[r2SCAN+rVV10] hexagonal GaS: rigidity modulus = 22.8 GPa, E-modulus = 56.5 GPa, Poisson's coefficient ν = 0.24, mass per unit volume = 3.91 g/cc, inverse volume compressibility = 29.4 GPa, Ranganathan–Ostoja-Starzewski anisotropy index = 3.8 [experiment: density = 3.86 g/cm³ (298 K), bulk modulus = 37 GPa]
[r2SCAN+rVV10] CsRbAu₄P₂ (space group I4̄m2): energy above the convex hull = 25 meV/atom, atomization energy per atom = 3.40 eV per atom, mass per unit volume = 7.01 g/cc, spin-orbit-corrected formation energy per atom = -0.402 eV per atom
[r2SCAN+rVV10] Ca₄Ag₃Bi₈ (space group P4̄m2): ε″ (interband, 0.5 eV) = 118, ε″ (interband, 0.75 eV) = 63, ε″ (interband, 1 eV) = 37, ε″ (interband, 1.25 eV) = 22, ε″ (interband, 1.5 eV) = 13, ε″ (interband, 2 eV) = 6.8
[HSE06 hybrid DFT] RbAlF₄ (space group P4/mmm): computed minimum vertical gap between the valence and conduction bands = 9.83 eV, computed electronic band gap E_g with SOC included = 9.41 eV